Q: What does rev-vdW-DF2//r²SCAN+rVV10 give for HF on clean β-Si₃N₄(101̄0) (coverage 0.76 per nm², intact) (remark: not checked against measurements; at best metastable, as a reacted form is lower in r2SCAN+rVV10)?
A: The adsorption energy, defined as E(adsorbate/surface) − E(surface) − E(free adsorbate) is -0.58 eV.

Q: What does optB88-vdW//r²SCAN+rVV10 give for the reaction CoCp(CO)2 → C7H4CoO2* + H* (by C-H scission; CoCp(CO)2 = dicarbonyl(cyclopentadienyl)cobalt) on bare Ru(0001) surface (1.01 nm² cell) (remark: r2SCAN+rVV10 missed its lab check on barriers; a lower path may exist)?
A: The surface reaction barrier starting from the adsorbed state is 0.72 eV and the apparent activation energy relative to the separated reactants is -2.42 eV.

Task: estimate the transition-state theory on RPBE//r²SCAN+rVV10 result for the reaction O-SiH2(NEt2)* + NH2 → O-SiH2(NEtCHMe)* + NH3 (hydrogen abstraction by a radical; following O-H* + SiH2(NEt2)2 → O-SiH2(NEt2)* + HNEt2; the grafted Si is bonded to one O of the surface) on α-cristobalite SiO₂(101) slab with 4.9 single Si–OH groups per square nanometer of surface (1.63 nm² cell) (remark: not checked against measurements; depends by tenths of an eV on whether the radical is hydrogen-bonded; depends on whether the radical takes a hydrogen bond).
Answer: log10(r/s⁻¹) per free site from the gas at 1 Torr and 100 °C 2.7, log10(r/s⁻¹) per free site from the gas at 1 Torr and 200 °C 2.9, log10(r/s⁻¹) per free site from the gas at 1 Torr and 300 °C 3.1 and log10(r/s⁻¹) per free site from the gas at 1 Torr and 400 °C 3.2

Q: What does rev-vdW-DF2 give for Mo(cyclo[C(CH2)CHCHCHCHCH])(PhMe) adsorbed on Mo(110) (remark: this method missed its lab check)?
A: The energy of formation from Mo(s), CH₄(g) and H₂(g) is 10.20 eV.

Q: What does PBE0-D3(BJ)//ωB97X-D3(BJ) give for the loss of Cl⁻ from LaFCl₂ on gas-phase electron attachment to leave neutral LaFCl (remark: not checked against measurements)?
A: The thermodynamic energy threshold E_thr at 0 K is 1.74 eV.

Task: estimate the r²SCAN+rVV10 result for the reaction Mg-O + HF → Mg-F + H-O of one molecule with one Mg-O bond in amorphous MgSiO3 (at one 3.05 Å bond picked as typical, with the attacked Mg bonded to 5 O, and the leaving O to 2 Si at angles of 77° and 149° to the bond, at the transition state) (remark: a learned potential made the glass; other bonds change too; the attacked bond doesn't fully break).
Answer: partial-Hessian imaginary frequency (remaining host atoms fixed) 262 cm-1, Mg–O distance (attacked atom to leaving atom) 3.01 angstrom, Mg···F separation of the attacked centre and the guest molecule's F 1.95 angstrom, d(F_molecule–H_transferred) 2.13 angstrom and interatomic distance between the departing O and the migrating H 0.99 angstrom

Q: What does dielectric-dependent range-separated hybrid r²SCAN give for OH on Se's site in free-standing monolayer 2H-WSe2?
A: The thermodynamically stable charge state with the Fermi level at mid-gap is 1 e, the stable charge state, max. is 1 e and the stable charge state, min. is -1 e.

Q: What does r2SCAN give for an In atom (bonded to 4 O; 2.60 Å from the defect) at interstitial H (charge +1; as a hydroxyl; nearest metals In at 2.5 Å, In at 2.6 Å, In at 2.7 Å, Zn at 2.9 Å and Ga at 3.2 Å) in low-density a-InGaZnO₄ (ρ = 4.75 g/cm³) (remark: such values missed their lab check, which had only other elements; a learned potential made the glass)?
A: The indium-115 quadrupolar coupling C_Q is 325 MHz and the ηQ is 0.43.